DFT results

Formula & Space group & Case & Theory & Result \\
\hline
ThCr2Si2-type BaRh2As2 & I4/mmm & - & SevenNet-l3i5 (machine-learned potential) & cell volume per atom 22 A^3/atom \\
Sn$_3$Si$_6$C & Imm2 & ε$_{biax}$ = +2% in the (001) plane & HSE12s & D(E) averaged from about 0.2 eV below to about 0.2 eV above E$_F$ 0.093 states/eV per atom; strain energy per atom 7.716 meV per atom; avg. in-plane stress (+ = tension) 2.858 GPa \\